Simulation summary

r2SCAN+U predicts that TlWF<sub>6</sub> (P-1, no. 2) has a μ<sub>0M</sub> of 0.090 T. r2SCAN+U+rVV10 predicts that Na<sub>5</sub>TiCl<sub>8</sub> (Cmmm, no. 65) has a μ<sub>0M</sub> of 0.035 T.